Computed values

Task: estimate the HSE06-D3(BJ)//r2SCAN+rVV10 result for the reaction O-Hf(C5H5)(NMe2)2* + NH3 → O-Hf(C5H5)(NH2)(NMe2)* + HNMe2 (co-reactant's ligand exchange; following O-H* + HfCp(NMe2)3 → O-Hf(C5H5)(NMe2)2* + HNMe2; the grafted Hf is bonded to one O of the surface) on α-cristobalite SiO2(101) with 4.9 single silanols per nm² (1.63 nm² cell) (remark: r2SCAN+rVV10 missed its lab check on barriers; a higher saddle may lie on the way; a lower path may exist; other bonds change too).
Answer: barrier for the back reaction of the adsorbed products 0.80 eV

Q: What does r2SCAN give for N on O's site in amorphous InGaZnO4 of low density (4.75 g/cm³) (at an O site originally bonded to In at 2.11 Å, In at 2.14 Å, In at 2.26 Å) (remark: a learned potential made the glass; not checked against measurements, and a related check on crystals missed; one site in one model)?
A: The V_O filling energy per ½N$_{2}$ (charge 0 vacant, -1 occupied, ε$_{F}$ at the CBM, negative if energy is released) is 0.86 eV and the V_O filling energy per ½N$_{2}$ (charge +2 vacant, -1 occupied, ε$_{F}$ at the CBM, negative if energy is released) is 0.27 eV.

Q: What does r2SCAN+rVV10 give for an isolated slab with 7 metal-atom layers built from bulk P42/nmc ZrO$_{2}$ in the (001) orientation (Miller indices referred to a 3.6 × 3.6 × 5.2 Å cell, clean surface) (remark: not checked against measurements)?
A: The specific surface energy (mean of both faces) is 1.65 J/m^2, the energy with respect to the bulk monoclinic (P21/c) phase is 440.7 meV per cation, the parent-crystal ΔE vs. bulk monoclinic (P21/c) is 60.9 meV per cation and the absolute value of the vacuum-level discontinuity across the film is 0.01 eV.

Q: What does LDA give for tetragonal (P42/nmc) ZrO2 with Gd on 6.25% of the cation sites and compensating vacancies on 1.56% of the O sites (clamped to the polar phase's (001) plane at +3% biaxial strain, in its own lowest orientation, one quasi-random Zr30Gd2O63 cell) (remark: not checked against measurements; the tetragonal cell is distorted, and is tetragonal only on average; 4f levels left out)?
A: The calculated band-gap energy (counting any defect levels) is 3.99 eV.

Task: estimate the rev-vdW-DF2 result for interstitial C in the W(110) subsurface (1.8 carbon atoms per nm², in the most stable of the sites lying up to 2.15 Å under the surface) (remark: this method missed its lab check on pure metals).
Answer: E$_{abs}$ (C reference: CH$_{4}$(g) − 2 H$_{2}$(g), exothermic if < 0) 2.06 eV and energy referenced to carbon adsorbed on the surface 1.20 eV

Task: estimate the r2SCAN result for S on O's site in ferroelectric LiNbO3 in R3c (remark: this charge state isn't settled).
Answer: Bader charge of the S atom in charge state -1 -1.08 e

Task: estimate the optB88-vdW//rev-vdW-DF2 result for the loss of one H atom from adsorbed CH$_{3}$ to the Ru(10-15) surface, leaving CH$_{2}$* and H* (remark: not checked against measurements).
Answer: energy change of the surface reaction, each species adsorbed on its own 0.00 eV

Q: What does PBEsol give for monoclinic P21/c ZrO$_{2}$ doped with 6.25% Te on the cation sites (fully relaxed, single Zr$_{30}$Te$_{2}$O$_{64}$ SQS) (remark: not checked against measurements)?
A: The min(a$_{pc}$, b$_{pc}$, c$_{pc}$) is 5.148 Å, the intermediate axis length of the pseudocubic unit cell is 5.214 Å and the largest pseudocubic lattice parameter is 5.326 Å.

Task: estimate the PBE0-D3(BJ)/SMD//B3LYP-D4 result for the aqueous SiH$_{2}$-Si + H2O reaction (Si–Si cleavage, (100)-like edge of the H-capped Si10 cage) (neat H₂O, 3 added explicit H₂O, associative route other than the lowest-lying one located) (remark: this method missed its lab check; rough, as a constrained structure stands in for a saddle).
Answer: Gibbs energy of activation at 25 °C taken as the largest increase from the reactants or any preceding minimum 129.8 kJ mol⁻¹

Q: What does ωB97X-D3(BJ) give for the vapor-phase conversion of SiH$_{2}$Cl$_{2}$ and AlI$_{3}$ into SiHCl$_{2}$I and AlHI$_{2}$ by exchange of ligands?
A: The entropy change of the reaction at 298 K and 1 bar is 16.1 J/(mol K) and the ΔZPVE from reactants to products is -3.9 kJ mol⁻¹.

Task: estimate the BEEF-vdW on rescaled rev-vdW-DF2 geometries result for Ge in place of one Nb atom 1.2 Å below the Si-terminated NbSi2(10-12) surface (Ge relaxes off the site) (remark: the same calculation in rev-vdW-DF2 missed its lab check on pure metals).
Answer: substitutional energy of Ge at the Nb site (μ_Ge and μ_Nb from the pure solids) 2.16 eV and seg. energy (ref. like site at depth 4.1 Å, negative favors this site) -2.32 eV

Task: estimate the ωB97X-D3(BJ) result for gaseous Ir(acac)3⁺ (doublet, cation of: tris(acetylacetonato)iridium).
Answer: net Hirshfeld charge on the Ir atom 0.55 e, least positive Hirshfeld charge on one acetylacetonato ligand 0.13 e, most positive Hirshfeld charge on one acetylacetonato ligand 0.16 e, Hirshfeld N$_{α}$ − N$_{β}$ for the Ir atom 0.61, lowest Hirshfeld spin population on one acetylacetonato ligand 0.09 and highest Hirshfeld spin population on one acetylacetonato ligand 0.15

Q: What does r2SCAN+rVV10 give for an O atom (bonded to S, and to Ru of the surface) of intact adsorbed SOCl2 on clean RuAl(110) surface (coverage 1.00 × 10¹⁴ cm⁻²) (remark: partly dissociated, with a bond stretched by over 18%; at best metastable, as a reacted form is lower)?
A: The bonded O–S distance is 1.54 Å, the O(adsorbate)-Ru(surface) bond distance is 2.09 Å and the height z (z = 0 at the top heavy atom of the adsorbate-free surface) is 2.1 Å.

Q: What does LDA give for polar orthorhombic (Pca21) Hf0.5Zr0.5O2 with Ce on 6.25% of the cation sites ((111) film at +1% biaxial strain, one quasi-random Hf15Zr15Ce2O64 cell, uniform polarization reversal through the tetragonal structure) (remark: the same calculation in r2SCAN+rVV10 missed its lab check; real films switch at far lower fields)?
A: The forward intrinsic coercive field (maximum-slope estimate from the switching path) is 11.0 MV/cm and the E$_{c}$,int from the path's maximum slope, backward direction is 10.6 MV/cm.

Task: estimate the LDA result for tetragonal (P42/nmc) HfO2 with Al on 6.25% of the cation sites and Ta on 6.25% of the cation sites (clamped to the polar phase's (001) plane at -2% biaxial strain, in its own lowest orientation, one quasi-random Hf28Al2Ta2O64 cell) (remark: not checked against measurements; the tetragonal cell is distorted, and is tetragonal only on average).
Answer: min(a$_{pc}$, b$_{pc}$, c$_{pc}$) 4.842 Å, intermediate axis length of the pseudocubic unit cell 5.075 Å and largest pseudocubic lattice parameter 5.183 Å

Task: estimate the ωB97M-V//PBE0-D3(BJ) result for the gas-phase reaction BiMe2Cl → BiMe2 + Cl (remark: not checked against measurements).
Answer: bond dissociation enthalpy, ΔH_298 327.9 kJ mol⁻¹, ΔG$_{r}$ at 298 K and 1 bar 290 kJ mol⁻¹, ΔG$_{r}$ at 500 K and 1 bar 265 kJ mol⁻¹ and ΔG$_{r}$ at 700 K and 1 bar 239 kJ mol⁻¹

Task: estimate the HSE06 result for a native Ge interstitial in zinc-blende SiGe (an ordered alloy, charge +1, spin 1/2, about Cs symmetry, nucleus: Si with 4 Ge at 2.40 to 2.41 Å, 4.58 Å from the atom with the most spin, mean of 2 alike) (remark: this charge is never the stable one; the isotropic part lacks core polarization).
Answer: ²⁹Si principal hyperfine coupling constant (smallest in magnitude) -56.8 MHz, ²⁹Si hyperfine parameter A$_{2}$ (principal values ordered by magnitude) -57.0 MHz and largest-magnitude principal component of A(²⁹Si) -64.3 MHz

Q: What does ωB97M-V/SMD//B3LYP-D4 with no outer waters give for the aqueous conversion of [WO(O2)(OH)2(H2O)2] (distorted pentagonal bipyramidal, singlet, ligand bound by 2 O) to [WO(O2)(OH)2(H2O)] (octahedral, singlet, ligand bound by 2 O) (balanced by liquid water; ligand, in any protonation state: peroxide) (remark: not checked against measurements)?
A: The standard Gibbs free energy change at 25 °C is 4.5 kJ mol⁻¹.

Task: estimate the HISS result for interstitial C in beta-Ga2O3 in C2/m (net spin 0 μB at charge +4 and 1 μB at charge +3) (remark: one charge is never the lowest (negative U); such values missed their lab check).
Answer: energy released on relaxing charge state +4 from the equilibrium geometry of charge state +3 to its own 2.44 eV, Huang–Rhys S of the final charge state +4 after a vertical transition at the geometry of charge state +3 53, effective phonon energy ħΩ in charge state +4, along the +4/+3 configuration coordinate 43 meV and effective phonon energy ħΩ in charge state +3, along the +4/+3 configuration coordinate 46 meV

Task: estimate the rev-vdW-DF2 result for solid C12H28O4Si (SMILES CC(C)O[Si](OC(C)C)(OC(C)C)OC(C)C) (I41/a molecular crystal with 2 formula units in the primitive unit cell) (remark: this method missed its lab check on differences between like compounds; probably too high, as the crystal has no thermal expansion or disorder).
Answer: molar entropy of sublimation at T = 298 K and p = 1 bar 267 J/(mol K)

Task: estimate the harmonic transition-state theory on optB88-vdW//rev-vdW-DF2 result for Si$_{2}$H$_{6}$(ads) → 2 SiH$_{3}$(ads) on Rh(111) with 6.0 preadsorbed Cl atoms per nm² (simulation cell of 1.01 nm² in the surface plane) (remark: the same calculation in rev-vdW-DF2 missed its lab check on clean surfaces' barriers; the path may rise further; only an estimate, as no saddle converged; further bonds break past the saddle).
Answer: log10 of the reactive sticking coefficient at 300 °C, neglecting site blocking by the layer -0.1

Q: What does r2SCAN+rVV10 give for the initially clean (0001) facet of α-phase Al$_{2}$O$_{3}$ with HCl adsorbed to a surface density of 5.1 × 10¹⁴ molecules/cm² (lateral cell area of 1.37 nm²)?
A: The highest occupied state of the slab's upper half relative to the vacuum level is -8.72 eV and the LUMO level of the upper half of the slab relative to vacuum is -2.62 eV.

Task: estimate the ωB97M-V/SMD//B3LYP-D4 with no outer waters result for the aqueous [Ru(C$_{2}$H$_{3}$N$_{3}$)(OH)(H$_{2}$O)$_{4}$]²⁺ ion (octahedral, doublet, ligand bound by 1 ring N, protonated at ring N; ligand, in any protonation state: 1,2,3-triazole).
Answer: Ru–N(ring) Wiberg bond index 0.47, Ru-OH bond order (Wiberg) 0.80, WBI_min(Ru–OH2) 0.26 and maximum Ru–OH₂ Wiberg bond index 0.36

Q: What does TASK on r2SCAN+rVV10 geometries give for a shorted capacitor of tetragonal (P4mm) KNbO3 (001) between RuO2-ended SrRuO3(001) electrodes (17 cation planes thick, ending in KO, cubic perovskite SrRuO3 strained to fit the film, abrupt single-domain model) (remark: not checked against measurements; sensitive to spin)?
A: The internal electric field along the film normal (positive along the polarization) is -3.0 MV/cm.

Task: estimate the r2SCAN+rVV10 result for one Ar atom in amorphous Al3O3N (at one cell's lowest site, centred 2.08 Å from the nearest atom of the undisturbed glass, closest contact Ar to Al 2.39 Å, at rest) (remark: a learned potential made the glass).
Answer: Bader effective charge of argon -0.08 e, maximum displacement d$_{max}$ of any glass atom 0.46 Å and strain energy of the glass network 0.62 eV

Q: What does r2SCAN give for an O atom (bonded to 1 In, 1 Ga and 2 Zn; 3.28 Å from the defect) at an O vacancy (charge 0; the missing O was bonded to 1 In and 2 Ga; nearest metals In at 1.5 Å, Ga at 1.7 Å, Ga at 2.8 Å, Zn at 3.2 Å and Zn at 3.3 Å) in amorphous indium gallium zinc oxide with an atomic ratio of In:Ga:Zn = 2:1:1 (remark: not checked against measurements; a learned potential made the glass; with the core hole its sign may differ)?
A: The O 1s binding energy shift in the initial-state approximation, relative to the O mean in the pristine film is 0.15 eV and the initial-state contribution to the O 1s binding energy shift, referenced to the same atom with no defect present is 0.08 eV.

Q: What does B2GP-PLYP-D3(BJ)//ωB97X-D3(BJ) give for gaseous NbO(OMe)3 (name: trimethoxooxoniobium) (remark: not checked against measurements)?
A: The vertical IP is 10.17 eV, the adiabatic ionization energy is 9.62 eV, the AEA is -0.14 eV and the negative-ion vertical detachment energy is 0.90 eV.

Q: What does DD-r2SCAN give for substitutional Na on the Hf site in monoclinic hafnium oxide (spin-polarized, total moment 2 μB at charge state +1 and 1 μB at charge state 0) (remark: the same atoms are lower as another defect; one vibration describes it poorly; from an extrapolated curve; such values missed their lab check)?
A: The Huang–Rhys S of the final charge state +1 after a vertical transition at the geometry of charge state 0 is 48.

Task: estimate the r2SCAN + Landauer transport result for the Al-terminated θ-CuAl2(110) / 11 atomic planes of Ta-terminated rock-salt TaN(111) / Al-terminated θ-CuAl2(110) junction (stacking sequence from the bottom, 3:7:3 surface-cell match, coherency strain at most 2.1%, relative azimuthal rotation of close-packed rows between neighbours 17° then 17°) (remark: this method missed its lab check on sharp joins of pure metals; an idealized interface; may not be converged; a lower structure may exist).
Answer: resistance-area product 5.44 fΩ m², average electron reflection coefficient 83.0 % and area-normalized Landauer conductance 0.1524 ×10¹⁵ S/m²

Q: What does r2SCAN give for a Zn atom (neighbours O at 1.84, 1.85 and 2.01 Å; nearest metal In at 2.95 Å; 2.48 Å from the defect) at an O vacancy (charge +1; the missing O was bonded to 1 In, 1 Ga and 2 Zn; nearest metals In at 1.6 Å, Zn at 2.3 Å, Zn at 2.5 Å, Ga at 2.7 Å and Zn at 3.5 Å) in amorphous indium gallium zinc oxide with an atomic ratio of In:Ga:Zn = 1:1:2 (remark: a learned potential made the glass; this form is never the stable one in HSE06)?
A: The s-orbital spin population in the atom's PAW sphere is -0.005 electrons, the spin-up minus spin-down p occupancy of the atom's PAW sphere is 0.010 electrons and the atomic d spin population ρ$_{d}$ within the PAW radius is 0.027 electrons.

Task: estimate the HSE06 on r2SCAN geometries result for an O atom (bonded to 2 In and 1 Zn; 2.95 Å from the defect) at an O vacancy (charge 0; the missing O was bonded to 1 In, 1 Ga and 1 Zn; nearest metals Ga at 1.6 Å, Zn at 1.6 Å, In at 2.0 Å, In at 3.5 Å and Ga at 3.6 Å) in amorphous indium gallium zinc oxide with an atomic ratio of In:Ga:Zn = 2:1:2 (remark: such values missed their lab check; a learned potential made the glass).
Answer: NQCC C_Q for ¹⁷O 4.96 MHz

Task: estimate the r2SCAN+rVV10 result for Mo_6 cluster on monolayer WSe$_{2}$ (most stable structure located, not reacted with the substrate) (remark: this method missed its lab check).
Answer: cluster binding energy per atom vs. separated adatoms on the surface (positive = bound) 2.41 eV, detachment energy of one atom to an isolated adatom 3.58 eV, ΔE per atom relative to bulk metal 2.86 eV, per-atom atomization energy of the supported cluster, to free atoms and the bare surface 3.13 eV and fragmentation energy, N → 3 + 3 atoms, both fragments adsorbed 5.70 eV